Computed values

When tetragonal Li2MgSn (P4/mmm, tetragonal) is calculated with PBEsol, the density of states within about 0.2 eV of the Fermi energy is 0.269 states/eV per atom. We ran MACE-MPA-0 (machine-learned potential) on monoclinic SnSiO4 (P2, monoclinic) (+1.6% equibiaxial strain in (010)) and found that its atomic volume is 15.1 Å³ per atom. We ran PBEsol on orthorhombic Tl6SiGeF14 (Cmmm, orthorhombic) (under an applied pressure of 6 GPa) and found that its atomic volume is 14.8 Å³ per atom. When tetragonal SnCdO2 (P4mm, tetragonal) (constrained to the SnZnO2 lattice) is calculated with PBEsol+D3, the harmonic mean of the directional hole effective masses is 0.803 m₀.